First-principles data

compound & theory & energy of segregation per defect [eV] & E_GB [J/m2] & grain boundary expansion [Å] \\
\hline
Σ7 (123) boundary in copper with sulfur replacing the host atom at its largest-volume site & PET-MAD (a learned potential) & -0.349 & 0.691 & 0.914 \\